Calculated properties

compound, symmetry, system, method, remark, result
ZnSn5O6, Cm, -, LAK, doubtful: it includes the strain energy of another functional's geometry, E_form -1.44 eV/atom
W3Mn3B4, Amm2, uniaxial [001] strain of +1%, MACE-MPA-0 (machine-learned potential), -, mean atomic volume 10.1 Å^3/atom